Q: What does r2SCAN+U give for AgMg8Ni15O24 in No. 8?
A: The shear modulus is 90 GPa and the Young's modulus is 234 GPa.

Task: estimate the r²SCAN result for NbO4Ta in No. 12.
Answer: bulk modulus 188 GPa